First-principles data

At the DFT (r2SCAN) level, Al3PAs2 [P63mc] (same cell size and shape as Ga3PAs2) shows a mean nearest-neighbor separation of 2.408 Å and an average of the 4 shortest interatomic distances from the Al site of 2.423 Å.
According to LAK, GaBAsSb [Cc] has an electron band mass of 0.28 m₀.
At the DFT (r2SCAN) level, TiGe [P4/mmm] shows a D(E) averaged from about 0.2 eV below to about 0.2 eV above E_F of 0.517 states/eV per atom and an average Fermi velocity of 4.064 10⁵ m/s.
At the hybrid DFT (HSE06) level, IrAl5 [Pmmm] (+2.4% biaxial strain in (010), no Poisson relaxation) shows a calculated bandgap of 0.00 eV.
At the PET-OMAD-S (machine-learned potential) level, Sc3LiIn3Si2 [P-62m] shows an incompressibility of 77 GPa.
According to DFT (r2SCAN), BaSeBr [Immm] (-4.5% uniaxial strain parallel to [010]) has a strain-induced change in total energy of 5.735 meV atom⁻¹ and a σ_uniaxial (tensile > 0) of -1.137 GPa.
At the DFT-PBEsol level, CdHgZnSe3 [Cm] shows a transverse wave speed c_T in a polycrystalline solid of 1.649 km s⁻¹ and a Debye temperature from elastic constants of 185.6 K.
At the DFT-PBEsol level, Sr2Sc2O5 [C2/m] shows a frequency of the lowest Γ-point optical mode (negative values denote imaginary frequencies) of 112.8 cm-1, a direction-averaged optical dielectric constant of 4.294, an average lattice thermal conductivity at 300 K of 5.129 W/m-K, an isotopically pure lattice thermal conductivity κ_pure at 300 K, averaged over x, y and z of 5.134 W/m-K and a n_avg (long-wavelength limit, mean over directions) of 2.072.
At the vdW-DF level, SnGe4SiN8 [R3m] shows a calculated lowest direct bandgap of 1.712 eV.
According to MACE-MPA-0 (machine-learned potential), Y3LuB4 [Cm] ((001) in-plane biaxial strain of +1.6%) has an atomic volume of 18.6 A^3/atom.
At the DFT-PBEsol level, LaRu2GeSi [I4mm] shows a frequency of the lowest Γ-point optical mode (negative values denote imaginary frequencies) of 117.2 cm-1, a phonon resistivity ρ_ph perpendicular to c at T = 300 K of 26.35 μΩ-cm, a c-axis ρ_e-ph at 300 K of 9.292 μΩ-cm, an electron-phonon coupling strength λ of 0.246 and an electron mean free path at 300 K of 9.947 nm.
According to PBEsol+DMFT, Na2MnSnTe4 [P-4] has a calculated bandgap of 1.01 eV.
According to PBEsol+SOC, TaB [Cmcm] has a D(E) averaged from about 0.2 eV below to about 0.2 eV above E_F of 0.206 states/eV per atom and an average Fermi velocity of 5.995 10⁵ m/s.
At the r2SCAN+SOC level, PdCuAsO [P4/nmm] shows a D(E) averaged from about 0.2 eV below to about 0.2 eV above E_F of 0.534 states/eV per atom.
At the DFT (LDA) level, ZrAuAl [F-43m] (remark: without LO-TO splitting) shows a top zone-centre optical mode of 264 cm-1.
According to DFT (r2SCAN), Ti2Pt3 [C2/m] has an average of the 12 shortest interatomic distances from the Pt site of 2.798 Å.
At the hybrid DFT (HSE06) level, Ag5Ge [C2/m] shows a formation energy of 0.07 eV atom⁻¹.
According to vdW-DF2, 1T-TiTe2 [P-3m1] (on the lattice of TaTe2) has a frequency of the lowest Γ-point optical mode (negative values denote imaginary frequencies) of 87.80 cm-1.
According to GAM, RbAlSi [P-6m2] (same cell size and shape as CsAlSi) has a frequency of the lowest Γ-point optical mode (negative values denote imaginary frequencies) of 59.73 cm-1.
At the hybrid DFT (HSE06) level, Sc6SiGeC2 [Fm-3m] ((001) in-plane biaxial strain of +0.8%) (remark: without LO-TO splitting) shows a top zone-centre optical mode of 602 cm-1.
According to TPSS, NaLiSe [P42/mmc] has a calculated bandgap of 2.66 eV.
At the hybrid DFT (HSE06) level, ordered PdAl0.5Ga0.5 [P4/mmm] shows a calculated bandgap of 0.00 eV.
At the DFT (r2SCAN) level, Sr2ZnO2I2 [C2/m] shows a total (electronic + ionic) dielectric constant of 11.3.
According to DFT-PBEsol, Na3ReO4 [I-42m] has an isotropic shear modulus μ (Hill approximation) of 20.46 GPa, a Young's modulus (Voigt–Reuss–Hill average) of 53.27 GPa, an elastic stiffness coefficient c11 of 120.3 GPa, an elastic stiffness coefficient c12 of 34.78 GPa and an elastic stiffness coefficient c13 of 28.42 GPa.